We ran r2SCAN meta-GGA on the (10-11) surface of Fe4Ni (space group R-3m) (8.4 Å thick film) and found that its vacuum work function is 4.29 eV. When substitutional platinum on the aluminum site (Pt_Al) (next to 2 Co and 6 Ru) in Ru2CoAl3 (space group Fmmm) (on 1 of 12 sublattice sites) is calculated with SCAN+rVV10, the DOS within ~0.4 eV of E_F is 0.497 states/eV per atom. We ran r2SCAN meta-GGA on Ni5Ru3 (space group Amm2) and found that its ρ is 10.59 g/cm3, its average nearest-neighbor distance is 2.504 Å, its lattice constant a is 4.125 Å, its lattice constant b is 5.140 Å, its c-axis lattice parameter is 8.823 Å and its average distance from Ru to its 12 nearest neighbors is 2.553 Å. When a neutral vacancy on the palladium sublattice (V_Pd) in Ti2MoPd (space group Fm-3m) (32-atom host supercell) is calculated with optB86b-vdW, the DOS within ~0.4 eV of E_F is 0.666 states/eV per atom. We ran PBEsol+DMFT on Pd2SnTe3Se3 (space group Cm) and found that its maximum long-time d-shell magnetic moment in the paramagnetic phase is 0.034 μB and its max. d-shell μ_inst is 0.867 μB. We ran HSE06+BSE on SrCa2V2O8 (space group C2/m) and found that its binding energy of the first direct exciton is 1.823 eV, its lowest optically allowed excitonic transition energy is 3.973 eV and its n at 589 nm including e–h interaction is 2.025. We ran DFT (PBEsol) on Ta3NbC (space group C2/m) and found that its ΔH_f is -0.32 eV/atom. We ran r2SCAN meta-GGA on a neutral vacancy on the zirconium sublattice (V_Zr) (next to 3 C and 3 N) in Zr3NbC2N2 (space group R-3m) (32-atom host supercell) and found that its DOS within ~0.4 eV of E_F is 0.266 states/eV per atom. When a (101)-oriented film of Nb8Ru (≈9-Å-thick layer, film plane {310} in the underlying cubic frame) is calculated with DFT (PBEsol), the DOS within ~0.2 eV of E_F is 1.022 states/eV per atom. We ran r2SCAN meta-GGA on the (100) surface of AgCu9 (space group Cmmm) (7.3 Å thick film) and found that its vacuum work function is 4.49 eV. When the (100) surface of HgZn4Te5 (space group I-4m2) (8.7 Å film) is calculated with WC, the conduction band minimum below the vacuum level is 3.53 eV. We ran r2SCAN+rVV10 on the (10-10) surface of magnesium carbodiimide (MgCN2) (space group R-3m) (5.6 Å thick film) (remark: doubtful: the cells may differ in a second way, such as a distortion that only some of them made, so their differences needn't come from the stated change) and found that its specific surface energy is 1.35 J/m2. When substitutional bismuth on the molybdenum site (Bi_Mo) (site 2 of 3) in WMo3S7Te (space group Pm) (on 1 of 12 sublattice sites) is calculated with r2SCAN+D3(BJ)-ATM (remark: doubtful: it includes the strain energy of another functional's geometry), the energy of substitution is 5.84 eV. When Cd2Mg3ZnO6 (space group Cm) is calculated with GW (G0W0@r2SCAN), the calculated electronic band gap is 2.69 eV. We ran TASK on a sheet of AuGaBrI3 (space group P1) (1 layer) (remark: doubtful) and found that its conduction band minimum below the vacuum level is 3.37 eV. When a neutral vacancy on the silver sublattice (V_Ag) in Mg2LaAg (space group F-43m) (64-atom cell, μ_i = μ_i(pure element)) is calculated with PET-MAD-S 1.6 (machine-learned potential), the formation energy E_f is 1.06 eV.